Task: estimate the HSE06 hybrid DFT result for CuInSiS4 in I-4 (on the lattice of CuInSiSe4).
Answer: calculated lowest direct band-gap energy E_dir 2.454 eV

Q: What does PET-OMAD-S (machine-learned potential) give for Au3AgCu2 in P4/mmm?
A: The stiffness matrix element C44 is 53.11 GPa, the polycrystalline Poisson's ratio ν (Hill average) is 0.383, the polycrystalline longitudinal elastic wave velocity vl is 3.591 km/s, the polycrystalline shear wave velocity is 1.565 km/s and the θD from elastic constants is 213.1 K.